Calculated properties

Crystal & System & Method & Remark & Mean ICOHP per O-Ga bond, added O with 3 Ga neighbors [eV] & Mean O-Ga bond order (ICOBI) for added O bonded to 3 Ga \\
\hline
initially bare GaN(10-10), after replacing 2 N by 3 O at 4.1 places per nm² & in-plane supercell area: 0.99 nm2 & r²SCAN+rVV10 & from a provisional projection & -5.48 & 0.57 \\